Simulation summary

| compound | case | theory | remark | XPS chemical shift ΔEb of the Zn 2p level relative to its mean in the defect-free film [eV] |
|---|---|---|---|---|
| a-InGaZnO4 | Zn atom (neighbours O at 1.91, 1.92, 1.96 and 2.14 Å; nearest metal In at 3.03 Å), defect-free, quenched sample 1 | HSE06 ΔSCF on r²SCAN geometries | not checked against measurements; a learned potential made the glass | 0.46 |